Simulation summary

HSE06 run on monoclinic hafnium oxide (P2₁/c), complex of a lanthanum atom occupying a hafnium lattice site and a fluorine atom occupying an oxygen lattice site (LaHf–FO), charge +1, spin 1/2, on the O site with 3 Hf at a mean 2.08 Å, about C1 symmetry, nucleus: F with 2 Hf at 2.08 to 2.23 Å and 1 La at 2.32 Å, part of the defect, 3.11 Å from the atom with the most spin (remark: in a test radical the isotropic part was over 25% off the all-electron value) finished: principal ¹⁹F hyperfine value (smallest in size) = -0.81 MHz, principal ¹⁹F hyperfine value (middle in size) = -1.96 MHz, principal ¹⁹F hyperfine value (largest in size) = 2.58 MHz, core-polarization part of the isotropic ¹⁹F hyperfine coupling = 0.02 MHz
r2SCAN+rVV10//rev-vdW-DF2 run on elementary step IrCl(CO)₃* → Ir(CO)₃* + Cl* on C₂H₅-covered Ir(111) with 3.9 preadsorbed C₂H₅ per nm², cell cross-section 1.03 nm^2 (remark: the same calculation in rev-vdW-DF2 missed its lab check on clean surfaces' barriers; the layer rearranges into a higher form than its reference, and a lower one may exist; an adsorbed state may be short-lived; it may split as it lands; the saddle has no imaginary mode on a rigid slab) finished: activation barrier from the adsorbed reactant = 0.38 eV
PBEsol ΔSCF on r2SCAN+rVV10 geometries run on hydroxylated β-Ga2O3(010), with 5.8 terminal OH and 5.8 bridging OH per nm², C atom (in C2H5Ga; bonded to 2 H, C and Ga) of the adsorbed product of the step O-H* + O-GaEt2* → (O)2GaEt* + C2H6 (earlier: GaEt3 binds at O-H and loses Et as C2H6), coverage 0.73 per nm² (remark: its lab check passed, but had no case like this; the product may have lower forms) finished: core-level C 1s binding energy (from the vacuum level of the adsorbate-free surface, calibrated to one measured line) = 288.68 eV
r2SCAN run on H interstitial in amorphous In-Ga-Sn-O (In:Ga:Sn = 4:1:1), independent structural model 2 with 155 atoms (remark: a learned potential made the glass; not checked against measurements; the RPA puts such levels lower in energy) finished: transition level below conduction band (+1/-1, between each charge's most stable site, counting only the hydride at -1) = -1.31 eV, transition level below conduction band (+1/-1, between each charge's most stable site) = -0.78 eV
harmonic transition-state theory on r2SCAN+rVV10//rev-vdW-DF2 run on the reaction Co(acac)3* → Co(CH3C(O)CHC(CH2)O)(acac)2* + H* on Si-terminated CoSi2(111) precovered with 2.0 N(CH3)2 per nm², 1.49 nm² cell, acac: acetylacetonate (remark: the same calculation in rev-vdW-DF2 missed its lab check on clean surfaces' barriers; may be too fast, as any rise to the separated fragments isn't counted) finished: log10 of the forward rate constant in s⁻¹ (200 °C) = -1.3, log10 of the forward rate constant in s⁻¹ (300 °C) = 0.9, log10 of the forward rate constant in s⁻¹ (400 °C) = 2.4, log10 of the reaction probability per collision from the gas (300 °C, if the layer doesn't block it) = -9.9
r2SCAN run on amorphous In-Ga-Zn oxide (In:Ga:Zn = 1:4:1), Ga atom (neighbours O at 1.83, 1.85 and 1.86 Å; H at 1.57 Å; nearest metal Zn at 3.01 Å; 1.57 Å from the defect) at an O vacancy with one H 3.1 Å away (charge -1; as H on metal; the missing O was bonded to 3 Ga; the metals nearest to the vacant site are Ga at 1.6 Å, Ga at 2.3 Å, Ga at 2.6 Å, Ga at 3.0 Å and Zn at 3.2 Å) (remark: such values missed their lab check; a learned potential made the glass; it may ionize in a larger cell; metals trap two of the electrons, and in HSE06 such forms are almost never as stable as charge +1; includes a lasting rearrangement of the glass) finished: quadrupole coupling C_Q of ⁷¹Ga = 14.1 MHz, field-gradient asymmetry η = 0.28
optB88-vdW//rev-vdW-DF2 run on reaction CH3OH* → CH3* + OH* on Rh(111) precovered with 2.5 Me-amd per nm², 1.57 nm² cell, Me-amd: N,N'-dimethylacetamidinate (remark: the same calculation in rev-vdW-DF2 missed its lab check on clean surfaces' barriers; the barrier may be too high, as the path starts above the reactants' lowest state; it binds differently on the clean surface; the clean surface's cell may differ in width) finished: energy of the transition state less that on the clean surface, both relative to the gas = -0.04 eV
RPBE//r2SCAN+rVV10 run on bare rutile TiO2(110), reaction Ti* + 4 CH3SH(g) → Ti vacancy holding 4 H + Ti(SCH3)4(g) at a top Ti atom (originally bonded to 5 O), 1.15 nm² cell (remark: r2SCAN+rVV10 missed its lab check on which materials etch; sensitive to the slab's thickness) finished: overall reaction energy per atom removed = 1.16 eV